α-cobalt(II) iodide was studied in LAK, where its volume equals 33.5 Å³ per atom.